ScNb2Co5B2 (space group Cmmm); DFT-PBE; net moment: 0.00 μB per atom
orthorhombic Mn3Fe3Ga2 (space group Amm2); DFT-PBEsol; net moment: 1.19 μB per atom